r²SCAN predicts that sulfur substituted for nickel at the (011) twin boundary in MnP-structured NiSi (GB solute coverage = 1.51 atoms nm⁻²) (remark: not checked against measurements) has a lowest segregation energy relative to the same kind of site in bulk NiSi (negative if bound) of -0.33 eV.